DFT results

IrTlCs<sub>2</sub>Cl<sub>6</sub> (Fm-3m, No. 225) by r²SCAN+rVV10 => E<sub>f</sub> -1.54 eV atom⁻¹
GaSr<sub>2</sub>SbS<sub>5</sub> (Cmc2<sub>1</sub>, No. 36) by r2SCAN meta-GGA => E<sub>f</sub> -1.43 eV atom⁻¹
ZnCu<sub>2</sub>Sr (Pmmn, No. 59) by r2SCAN meta-GGA => E<sub>f</sub> -0.14 eV atom⁻¹
Ru<sub>7</sub>Ca<sub>2</sub>B<sub>8</sub> (P4<sub>2</sub>/m, No. 84) by r2SCAN meta-GGA => E<sub>f</sub> -0.46 eV atom⁻¹
Mg3(AsO4)2·8H2O (C2/m) by r²SCAN+rVV10 => E<sub>f</sub> -1.52 eV atom⁻¹
Al<sub>13</sub>Au<sub>9</sub>Ca<sub>4</sub> (P-6m2, No. 187) by r2SCAN meta-GGA => E<sub>f</sub> -0.64 eV atom⁻¹
CoLu<sub>3</sub> (Pnma, No. 62) by r2SCAN meta-GGA => E<sub>f</sub> -0.10 eV atom⁻¹
Ca8MgRh2 (C2/m) by r2SCAN meta-GGA => E<sub>f</sub> -0.20 eV atom⁻¹
AlW (Fd-3m, No. 227) by r2SCAN meta-GGA => E<sub>f</sub> -0.07 eV atom⁻¹
Cr<sub>2</sub>USi<sub>2</sub> (I4/mmm, No. 139) by r2SCAN meta-GGA => E<sub>f</sub> -0.39 eV atom⁻¹
Zn<sub>6</sub>Mg<sub>22</sub>Sr (Fm-3m, No. 225) by r2SCAN meta-GGA => E<sub>f</sub> -0.01 eV atom⁻¹
K4BiPu3Se8 (R-3m) by r²SCAN+rVV10 => E<sub>f</sub> -1.62 eV atom⁻¹